Computed values

Formula, Space group, Theory, Remark, Energy of mixing from Cu5Au and Cu5Ag in the Cmmm structure [meV/atom]
Ag1 Au1 Cu10, "C2/m, no. 12", optB86b-vdW, doubtful: it includes the strain energy of another functional's geometry, -0.559